detailed balance with unit sticking on optB88-vdW//rev-vdW-DF2 run on O2 on Si-terminated NbSi2(10-12) (remark: the same calculation in rev-vdW-DF2 missed its lab check on binding energies; some starts fell apart, so it may be short-lived) finished: log10 of the desorption rate constant in s⁻¹ (200 °C) = -12.1, log10 of the desorption rate constant in s⁻¹ (300 °C) = -7.2, log10 of the desorption rate constant in s⁻¹ (400 °C) = -3.8